DFT results

When dilute-limit Al incorporation in rhombohedral molybdenum diboride is calculated with r²SCAN (remark: it replaces Mo), the enthalpy of solution at saturation is 0.47 eV and the ΔV is -0.6 Å³ per solute atom.